DFT results

Compound; Case; Theory; Remark; Result
aqueous half-reaction [MoO2F3(H2O)]⁻ + e⁻ ⇌ [MoOF3(OH)2]²⁻; -; ωB97M-V/SMD//B3LYP-D4 with 12 explicit outer waters; the method's mean absolute error on like measurements is 0.19 V; standard potential E° vs. SHE -0.06 V
amorphous-phase InGaZnO4; "H atom (neighbours Ga at 1.58 Å (which has 3 O), In at 2.43 Å (4 O); nearest O at 2.61 and 2.83 Å) at an O vacancy holding one H (charge +1; as H on metal; the missing O was bonded to 1 In, 1 Ga and 1 Zn; nearest metals Ga at 1.8 Å, Zn at 2.1 Å, In at 2.4 Å, Zn at 3.0 Å and Ga at 3.5 Å)"; r2SCAN; "such values missed their lab check, which had only other elements; a learned potential made the glass; includes a lasting rearrangement of the glass"; "quadrupolar coupling C_Q(²H) 0.069 MHz; asymmetry η_Q of the quadrupole coupling tensor 0.10"
silica (SiO2); Si primary knock-on atom (PKA), α-quartz structure, bonded to 4 O, 180-atom cell at 0 K, kicked about 3° off the line of one of its bonds, away from that neighbour, 66° from pointing at a bonded neighbour, 68° from the c axis, on a line that passes 1.4 Å from the Si atom 4.7 Å ahead, one trajectory after a recoil of 39.1 eV; r²SCAN molecular dynamics; -; "PKA displacement at t = 3.43 fs 0.55 Å; PKA displacement at t = 4.83 fs 0.77 Å; PKA displacement at t = 7.72 fs 1.20 Å; PKA displacement at t = 10.74 fs 1.63 Å; PKA displacement at t = 16.43 fs 2.37 Å; PKA displacement at t = 25.1 fs 3.29 Å"
cleavage of the Si(OH)-Si bond beneath the dimer of the H-capped Si9 cage model of Si(100) by OH⁻ in water; 3 extra explicit H2O, [etchant] = 1 M, associative pathway; LC-ωPBE-D3(BJ)/SMD//B3LYP-D4; this method missed its lab check; "ΔG(separated reactants → reactant complex) at 25 °C -13.2 kJ mol⁻¹; Gibbs free energy of the first transition state (Si-O bond formation and H transfer) relative to the separated reactants at 25 °C 41.1 kJ mol⁻¹; free energy of intermediate 1 (adduct) at 25 °C with respect to the separated reactants 19.9 kJ mol⁻¹; free energy of the second transition state (Si–Si bond breaking) with respect to the isolated reactants at 25 °C 27.6 kJ mol⁻¹; G_rel of intermediate 2 after bond scission and attachment of a new group to the center (25 °C, reference: separated reactants) 7.7 kJ mol⁻¹; relative Gibbs energy of the third transition state (hydrogen transfer, 25 °C, separated reactants = 0) 13.8 kJ mol⁻¹"
freestanding Hf0.5Zr0.5O2 membrane with (010) faces and 6 cation layers, derived from the monoclinic P21/c polymorph; 1 × (2 N replacing 3 O) per 27 Å² on each of the two faces, Hf planes alternating with Zr planes; one-shot HSE06 on r²SCAN+rVV10 orbitals and geometries; "not checked against measurements; the k-mesh can miss a band edge"; "ionisation energy I measured to the upper of the slab's two vacuum levels 7.80 eV; surface ionization potential on the side where the vacuum level lies lower 5.73 eV; electron affinity (E_vac − E_C), higher-E_vac face 4.58 eV; E_EA on the low-vacuum-level side of the slab 2.50 eV; calculated energy band gap (counting any surface states) 3.22 eV"
reactant complex of the gas-phase reaction Si(CH3)2(N(CH3)2)2 + Si(OH)2(OSiH3)2 → Si(CH3)2(N(CH3)2)(OSi(OH)(OSiH3)2) + HN(CH3)2; "singlet; second reactant: a molecular model of a geminal silanol; surface modeled: silica"; ωB97X-D3(BJ); -; "length of the Si–N bond that is cleaved in the reaction 1.75 Å; Mayer bond index of the Si-N bond that the reaction cleaves 0.98; length of the H–O bond that is cleaved in the reaction 0.99 Å; Mayer bond index of the H-O bond that the reaction cleaves 0.88; r(Si–O) for the bond made in the reaction 3.83 Å; bond order (Mayer) of the Si–O bond formed on going from reactants to products 0.00"
the Σ9 (111)/(-1-15)[1-10] asymmetric tilt grain boundary in bcc Ta; -; LAK + Landauer transport; "the same calculation in r2SCAN missed its lab check; may depend on the cell's size"; "areal resistance 1.24 fΩ m²; mean electron reflectivity seen from the (111) grain 66.7 %; mean electron reflectivity seen from the (-1-15) grain 67.7 %; Landauer conductance per unit area 0.5424 ×10¹⁵ S/m²"
BCl2 adsorbed on Mo(321) precovered with 23.4 B per nm²; 1.11 nm² cell; RPBE//rev-vdW-DF2; "the same calculation in rev-vdW-DF2 missed its lab check on clean surfaces; the layer has a lower arrangement that the search missed"; formation energy (gas-phase references: HCl, BH3, H2) -1.97 eV